Relaxed structures from a DFT study of Cu substituting for Al at the coincidence interface of Al-terminated θ-CuAl2(001) with N-terminated WC-type TaN(0001)

They can include metastable forms and reference structures, such as a clean host or a free molecule. Learned potentials proposed many of the starting structures, and made any amorphous part.

A slab (Al70Cu35N60Ta45), relaxed in r2SCAN with the first 48 atoms held:
210
Lattice="6.0007 6.0007 0 -12.0015 6.0007 0 0 0 35.67" pbc="T T F"
Ta 0.441 1.294 13.439
Ta 2.414 3.296 13.401
Ta -6.003 5.741 13.444
Ta -8.792 6.501 13.379
Ta -3.972 7.672 13.428
Ta -4.737 10.483 13.443
Ta -2.379 2.1 13.466
Ta -5.167 2.895 13.484
Ta -0.363 4.107 13.478
Ta -3.17 4.881 13.535
Ta 4.445 5.267 13.467
Ta 1.62 6.073 13.479
Ta -1.151 6.881 13.515
Ta -6.811 8.509 13.485
Ta -2.006 9.705 13.464
N 0.851 2.896 14.829
N -1.916 3.66 14.823
N -4.884 4.519 14.79
N -7.643 5.353 14.808
N 0.045 5.705 14.819
N -10.351 6.089 14.806
N -2.757 6.54 14.824
N -5.588 7.357 14.766
N 2.057 7.645 14.844
N -8.462 8.091 14.787
N -3.585 9.213 14.848
N -1.157 0.886 14.882
N 2.834 4.846 14.869
N -6.291 10.122 14.871
N -0.752 8.518 15.038
Al -6.489 4.3 15.822
Al -5.239 8.851 15.843
Al -0.708 2.571 15.868
Al 3.184 6.413 15.864
Al -8.789 6.513 15.942
Al -2.411 8.03 15.896
Al -5.866 11.696 15.854
Al 2.431 3.262 15.98
Cu -4.394 6.072 15.993
Al 0.871 7.958 16.275
Cu -2.256 4.601 16.615
Al 0.235 5.35 16.665
Al -6.303 6.619 17.544
Al -4.516 4.263 17.617
Cu -1.063 0.654 17.703
Cu -2.762 2.56 17.84
Cu -3.429 9.233 17.809
Cu -8.434 8.206 17.868
N -1.25 0.968 6.515
N 0.751 2.969 6.51
N -2.046 3.766 6.535
N -4.841 4.563 6.535
N 2.753 4.971 6.513
N -7.643 5.363 6.508
N -0.045 5.766 6.534
N -10.449 6.168 6.499
N -2.842 6.562 6.536
N -5.645 7.365 6.512
N 1.955 7.767 6.533
N -8.447 8.169 6.498
N -0.841 8.562 6.533
N -3.644 9.365 6.512
N -6.45 10.17 6.506
Ta 0.403 1.316 7.564
Ta -2.394 2.115 7.592
Ta -5.192 2.912 7.6
Ta 2.405 3.318 7.561
Ta -0.393 4.114 7.589
Ta -3.191 4.912 7.605
Ta 4.405 5.317 7.573
Ta -5.994 5.714 7.578
Ta 1.607 6.115 7.591
Ta -8.796 6.516 7.553
Ta -1.191 6.912 7.602
Ta -3.994 7.715 7.578
Ta -6.795 8.516 7.566
Ta -1.993 9.714 7.578
Ta -4.796 10.516 7.564
N -1.177 0.893 9.141
N 0.822 2.896 9.135
N 2.827 4.899 9.14
N -7.568 5.285 9.136
N -10.377 6.09 9.124
N -5.571 7.291 9.14
N -8.372 8.095 9.124
N -3.567 9.287 9.14
N -6.373 10.092 9.134
N -1.975 3.694 9.162
N -4.768 4.488 9.163
N 0.028 5.695 9.161
N -2.765 6.486 9.165
N 2.027 7.694 9.161
N -0.768 8.487 9.162
Ta 0.423 1.292 10.542
Ta 2.426 3.295 10.535
Ta -8.775 6.49 10.525
Ta -6.774 8.494 10.546
Ta -4.773 10.489 10.542
Ta -2.374 2.093 10.571
Ta -5.172 2.892 10.581
Ta -0.375 4.094 10.568
Ta -3.172 4.889 10.588
Ta 4.429 5.293 10.554
Ta -5.972 5.692 10.555
Ta 1.628 6.094 10.569
Ta -1.17 6.891 10.585
Ta -3.97 7.686 10.554
Ta -1.968 9.687 10.557
N -1.175 0.89 11.993
N 0.82 2.891 11.978
N -1.98 3.698 12.025
N -4.779 4.498 12.026
N 2.835 4.899 11.992
N -7.58 5.293 11.98
N 0.025 5.7 12.019
N -10.387 6.095 11.968
N -2.764 6.479 12.026
N -5.591 7.309 11.982
N 2.022 7.699 12.018
N -8.379 8.103 11.964
N -0.774 8.499 12.023
N -3.571 9.291 11.986
N -6.373 10.095 11.997
Cu -10.686 7.281 17.718
Cu 2.174 6.394 18.103
Cu -0.381 3.38 18.172
Cu -6.939 3.871 18.222
Cu -3.774 6.674 18.236
Cu -6.058 9.094 18.198
Al -8.798 5.532 18.504
Al 3.882 4.6 18.883
Al -2.326 4.726 19.223
Al -1.669 7.637 19.203
Al -5.501 11.436 19.336
Al 0.299 5.625 19.536
Al 1.742 2.942 19.613
Al -4.379 2.505 19.734
Al -1.528 1.471 19.807
Al -5.553 5.416 19.811
Al -7.298 7.433 19.899
Al -4.36 8.549 19.918
Cu -0.532 3.548 20.647
Cu 2.423 6.309 20.634
Cu -9.575 6.606 20.561
Cu -6.5 3.316 20.68
Cu -3.477 6.376 20.72
Cu -6.479 9.542 20.707
Al 0.431 1.467 21.806
Al -7.59 5.4 21.754
Al 4.457 5.466 21.811
Al -1.478 5.493 21.927
Al -2.512 8.438 21.923
Al -4.411 10.438 21.871
Al -2.654 2.512 21.961
Al -4.489 4.353 22.021
Al 1.487 4.407 21.996
Al -5.618 7.317 22.016
Al 0.426 7.351 21.987
Al -8.611 8.541 22.016
Cu -6.541 3.424 23.134
Cu -0.55 3.456 23.093
Cu -3.497 6.415 23.132
Cu 2.455 6.403 23.169
Cu -9.569 6.451 23.156
Cu -6.505 9.458 23.191
Al -5.782 11.684 23.887
Al -8.547 4.404 24.119
Al -1.64 1.609 24.181
Al -4.426 8.448 24.181
Al -4.554 2.496 24.299
Al 1.421 2.465 24.331
Al 3.41 4.292 24.296
Al -2.527 4.43 24.304
Al 0.468 5.335 24.302
Al -5.613 5.501 24.305
Al -7.545 7.417 24.282
Al -1.448 7.348 24.35
Cu -6.696 3.483 25.598
Cu -3.546 6.446 25.551
Al -9.866 6.153 25.735
Al -6.238 9.732 25.741
Cu -0.511 3.383 25.793
Al 2.544 6.402 25.804
Cu -2.895 2.821 26.158
Cu -5.802 7.341 26.218
Al -0.599 0.502 26.263
Cu 1.864 4.021 26.329
Cu -8.374 8.219 26.543
Al -3.295 9.403 26.488
Al -7.457 5.595 26.636
Cu 0.144 5.763 26.702
Al -4.781 4.647 26.836
Cu -1.676 7.525 26.856
Cu 0.887 8.05 26.863
Al -2.133 4.971 27.178
Cu 4.096 4.772 27.269
Al 1.165 1.919 27.52
Al -3.928 7.184 27.953
Al -4.927 11.013 28.067
Al -1.462 2.209 28.168
Al -6.474 8.699 28.338
Al -0.749 9.336 28.312
Al 2.17 6.138 28.461
Al 0.256 4.178 28.688
Al -8.721 6.722 28.765
Al -3.918 2.841 28.858
Al 2.865 3.417 28.897
Al -6.092 5.923 29.046
Al -0.885 6.615 29.055
Al -3.371 5.257 29.643
